Computed values

formula	case	functional	remark	shortest pseudocubic lattice parameter [Å]	second-longest pseudocubic lattice parameter [Å]	longest edge of the pseudocubic cell [Å]
gallium-doped Hf₀.₅Zr₀.₅O₂, antipolar orthorhombic phase (Pbca), 6.25% of cation sites doped, 1.56% of oxygen sites vacant as compensation	clamped to the polar phase's (001) plane at 0% biaxial strain, in its own lowest orientation, one quasi-random Hf15Zr15Ga2O63 cell	r2SCAN	not checked against measurements	5.017	5.038	5.264